Calculated properties

- Hf1 Mg3 Rh4 (space group P4/mmm, tetragonal): r2SCAN meta-GGA real part of the dielectric function at 633 nm -2.9, imaginary permittivity ε″ at 633 nm 21
- Sc4SnC2Sb (space group P-6m2), 119Sn Mössbauer spectrum: r2SCAN meta-GGA δ_IS (Sn, rel. to CaSnO3 or SnO2) 2.22 mm/s, QS(Sn) 3.07 mm/s, EFG V_zz (Sn) -37.0 ×10²¹ V/m², electric field gradient asymmetry η at the tin nucleus 0.00
- TlSn2(PO4)3 (space group R-3c): HSE06 hybrid DFT calculated min. direct gap 5.05 eV, calculated energy gap including spin-orbit interaction 5.03 eV, calculated lowest direct energy gap with spin–orbit effects 5.05 eV
- SrPu(BO3)2 (space group R-3): r2SCAN+U number of electrons in occupied 6d states per Pu atom 1.4, Pu 6d-band center vs. VBM (occupied states) -3.83 eV, number of electrons in occupied 5f states per Pu atom 4.7, Pu 5f-band center vs. VBM (occupied states) -1.25 eV, number of electrons in occupied 2p states per B atom 1.0, B 2p-band center vs. VBM (occupied states) -4.62 eV